Calculated properties

Crystal  Space group  System  Theory  Remark  Surface energy [J/m²]  measured
Al2CTe  R3m  (11-20) surface, 9.1 Å film  PBE  doubtful: it includes the strain energy of another functional's geometry  0.36  -
Al₃P₂As(100) slab  #31  3.9 Å film  PBE  -  0.65  -
L12 CuNi₃(111) slab  -  6.0 Å film  PET-OMat-S (machine-learned potential)  -  1.91  -
pyrite-type PdSb₂(001) slab  -  13.1 Å film  PBE  -  0.53  -
Ti₂SnGeO₈(010) slab  #71  9.8 Å film  r2SCAN  -  1.25  -
CoNiB2  P21/m  (001) surface, 10.7 Å film  PBEsol  -  2.59  -
hexagonal ReB2  P63/mmc  (10-10) surface, 5.0 Å film  PET-OMat-S (machine-learned potential)  -  2.96  -
B2 RuAl(110) slab  #221  16.8 Å film  r2SCAN  -  2.47  -
La₃LuO₆(11-20) slab  #156  3.9 Å film  MACE-MPA-0 (machine-learned potential)  -  0.93  -
B1 InN(110) slab  -  4.9 Å film  revPBE+D3(BJ)  doubtful: it includes the strain energy of another functional's geometry  2.13  -
brookite TiO2  Pbca  (010) surface, 9.3 Å film  rigid-ion Morse (force field)  -  2.01  TiO2 (brookite, Pbca): mean surface energy = 1 J/m² (calorimetry)
BiPd(10-10) slab  #194  11.2 Å film  PBE  -  0.64  -